First-principles data

silver indium ditelluride chalcopyrite
functional: HSE06 with spin-orbit coupling
conduction-band-edge spin splitting calculated with HSE06: 0.000 meV
CBM Rashba splitting coefficient calculated with HSE06: 0.00 eV Å
HSE06 VBM valley splitting: 0.000 meV
difference between the minimum direct gap and the fundamental gap (HSE06+SOC): 0.00 eV